r2SCAN+rVV10 predicts that Tl3PaPu3S8 (space group R-3m) has a formation energy of -1.58 eV/atom. r2SCAN meta-GGA predicts that Sn3GaHf5 (space group P6_3/mcm, hexagonal) has a worst-axis resistivity scaling figure of merit ρ_0 × λ of 28.9 ×10⁻¹⁶ Ω m². r2SCAN+rVV10 gives Pd2Ba8As (space group P-1, triclinic) a J_s of 0.015 T and an electron spin polarisation at ε_F of 18 %. r2SCAN meta-GGA gives Pt3Rh2Ni4 (space group C2/m, monoclinic) a d_NN(Ni–Pt) of 2.55 Å and a d_NN(Ni–Rh) of 2.61 Å. r2SCAN+U predicts that KCoCl3 (space group P63/mmc) has a d_NN(Co–Cl) of 2.45 Å and a d_NN(K–Cl) of 3.46 Å. r2SCAN meta-GGA predicts that CrMoB (space group Pnma, orthorhombic) has a real part of the dielectric function at 633 nm of 3.2 and an imaginary part of the dielectric function at 633 nm of 24. r2SCAN meta-GGA gives PtCu2Li3O6 (space group C2/m, monoclinic) a d_NN(Cu–O) of 2.00 Å, a d_NN(Pt–O) of 2.01 Å and a d_NN(Li–O) of 2.08 Å. r2SCAN meta-GGA gives LiZnPO4 (space group Pna21) a d_NN(P–O) of 1.54 Å, a d_NN(Li–O) of 1.95 Å and a d_NN(Zn–O) of 1.95 Å. r2SCAN meta-GGA predicts that BiErBa2O6 (space group C2/m, monoclinic) has a mean net atomic charge of Ba from Bader analysis of 1.59 e, a mean net atomic charge of Er from Bader analysis of 2.18 e, a mean net atomic charge of Bi from Bader analysis of 2.61 e and a mean net atomic charge of O from Bader analysis of -1.33 e. r2SCAN meta-GGA gives SnFeMnTa (space group F-43m, cubic) a volume of 15.2 Å³/atom. r2SCAN meta-GGA gives Zn2AgMgBa2 (space group Ibam, orthorhombic) a worst-axis resistivity scaling figure of merit ρ_0 × λ of 43.0 ×10⁻¹⁶ Ω m² and a current spin polarisation P of -6 %. HSE06 hybrid DFT predicts that PtK3F7 (space group P4/mbm, tetragonal) has a theoretical VBM–CBM gap of 4.88 eV.